Computed values

a-HfO2/a-InGaZnO4 interface with a nearby oxygen vacancy, 0.9 Å from interface 2 in a-InGaZnO4, coordinated by 2 Ga and 1 Hf, E_F at the a-InGaZnO4 VBM, chemical potential referenced to O2 molecules / r²SCAN (remark: one site in one model; a nearby site is lower; a lower state of another sort isn't counted; a lower structure may be missing; not checked against measurements) / formation energy (charge +2) -0.59 eV
one added water molecule (whole or as two hydroxyls) in amorphous InGaZnO4 of low density (5.53 g/cm³), at a site beside a void where it rests at charge 0 as two hydroxyls, with O bonded to Ga at 1.97 Å, Zn at 2.01 Å, and O bonded to Ga at 1.90 Å, Ga at 1.91 Å, Fermi level at the conduction band minimum, against water vapour / HSE06 (relaxed in HSE06) (remark: a learned potential made the glass; not checked against measurements, and a related check on crystals missed; without dispersion; one site in one model; includes a lasting rearrangement of the glass) / formation energy (charge 0) -0.84 eV
CH3CH2CH2 adsorbed on Ru/Si-terminated CsCl-type RuSi(110) / rev-vdW-DF2 (remark: this method missed its lab check) / formation energy (against CH4(g) and H2(g)) 1.73 eV
SiCl2SiCl3 adsorbed on Si-terminated C54-TiSi2(111) / r2SCAN+rVV10//rev-vdW-DF2 (remark: the same calculation in rev-vdW-DF2 missed its lab check) / formation energy (against HCl(g), SiH4(g) and H2(g)) -5.20 eV
N_O defect in a-Ga-Zn-O (Ga/Zn = 2/1), O site originally coordinated by three Ga at 1.86, 1.92 and 2.02 Å, Fermi level at the CBM, relative to ½N2 and ½O2 / HSE06 (remark: a learned potential made the glass; not checked against measurements, and a related check on crystals missed; a single hole may be bound too weakly; one site in one model) / formation energy (charge 0) 4.62 eV
CH3C(O)O/Ni(111) / optB88-vdW//rev-vdW-DF2 (remark: the same calculation in rev-vdW-DF2 missed its lab check) / formation energy (against CH4(g), H2O(g) and H2(g)) 1.24 eV
oxygen interstitial (O_i) in a-In-Ga-Zn-O with In:Ga:Zn = 10:1:1, mean over sites, Fermi level at the conduction band minimum, against ½O2 / r²SCAN (remark: a learned potential made the glass; not checked against measurements, and a related check on crystals missed) / formation energy (charge 0) 0.76 eV / formation energy (charge -2) -0.18 eV
Cl_O in amorphous In-Ga-Zn-O (In:Ga:Zn = 1:1:2), in place of O that was bonded to Zn at 1.94 and 2.00 Å, In at 2.12 Å and Ga at 2.14 Å, Fermi energy at the conduction band edge, with respect to ½Cl2 and ½O2 / HSE06 (relaxed in HSE06) (remark: a learned potential made the glass; not checked against measurements; one site in one model) / formation energy (charge +1) 2.09 eV
IrCp adsorbed on Ir(111) precovered with 5.8 O per nm², lateral cell area: 1.03 nm² / optB88-vdW//rev-vdW-DF2 (remark: the same calculation in rev-vdW-DF2 missed its lab check on clean surfaces) / formation energy (against Ir(s), CH4(g) and H2(g)) 5.10 eV / change in adsorption energy from the clean surface (positive if weaker) 0.22 eV
Al(N(CH3)2)2Cp adsorbed on the Al/Ir-terminated IrAl(110) surface / RPBE//rev-vdW-DF2 (remark: the same calculation in rev-vdW-DF2 missed its lab check) / formation energy (against Al(N(CH3)2)2Cp(g)) -1.28 eV / formation energy (against Al(s), CH4(g), NH3(g) and H2(g)) 9.68 eV
CCHC(CC)CHCHCC adsorbed on Ru(0001) with an O precoverage of 7.9 nm⁻², lateral cell area: 1.02 nm² / r2SCAN+rVV10//rev-vdW-DF2 (remark: the same calculation in rev-vdW-DF2 missed its lab check on clean surfaces) / formation energy (against CH4(g) and H2(g)) 14.20 eV / change in adsorption energy from the clean surface (positive if weaker) 3.25 eV
fluorine interstitial (F_i) in a-In-Ga-Zn-O with In:Ga:Zn = 3:1:1, fluoride site at q = -1, bond lengths F–Ga 2.13 Å and F–In 2.13 Å, E_F at the CBM, referenced to ½F2 / DD-PBE0 (remark: a learned potential made the glass; not checked against measurements; one site in one model) / formation energy (charge -1) -2.78 eV
Co(PF3)2 adsorbate on CoSi2(111), Si-terminated / optB88-vdW//rev-vdW-DF2 (remark: the same calculation in rev-vdW-DF2 missed its lab check) / formation energy (against Co(s), HF(g), PH3(g) and H2(g)) -5.53 eV
CH3C(CH)N/W(110) / rev-vdW-DF2 (remark: this method missed its lab check) / formation energy (against CH4(g), NH3(g) and H2(g)) 0.75 eV
F_O defect in a-In-Zn-O (In/Zn = 1/2), O site originally coordinated by three Zn at 1.86, 1.90 and 1.90 Å, Fermi level at the CBM, relative to ½F2 and ½O2 / HISS (remark: a learned potential made the glass; not checked against measurements; one site in one model) / formation energy (charge +1) -1.09 eV / formation energy (charge -1) 0.76 eV
atomic Ni adsorbed on Al/Ni-terminated NiAl(110) precovered with 6.4 CH per nm², lateral cell area: 0.94 nm² / optB88-vdW//rev-vdW-DF2 (remark: the same calculation in rev-vdW-DF2 missed its lab check on clean surfaces; the layer rearranges into a lower form than its reference) / formation energy (against Ni(s)) 0.43 eV / change in adsorption energy from the clean surface (positive if weaker) -0.49 eV